DFT results

formula & space group & theory & result \\
\hline
Y2PdPt3Ga4 & P-4m2 & r2SCAN meta-GGA & n(Y 4d) per atom summed over filled states 1.9; yttrium 4d band centre (filled states only, Fermi level at zero) -2.72 eV; n(Pd 4d) per atom summed over filled states 9.2; palladium 4d band centre (filled states only, Fermi level at zero) -3.55 eV; n(Pt 5d) per atom summed over filled states 8.9; platinum 5d band centre (filled states only, Fermi level at zero) -3.78 eV \\
PS$_{2}$SeY$_{4}$ & P2/m & r2SCAN meta-GGA & n(Y 4d) per atom summed over filled states 2.1; n(P 3p) per atom summed over filled states 3.9; phosphorus 3p band centre (filled states only, Fermi level at zero) -3.57 eV; n(Se 4p) per atom summed over filled states 4.6; selenium 4p band centre (filled states only, Fermi level at zero) -5.04 eV; n(S 3p) per atom summed over filled states 4.7 \\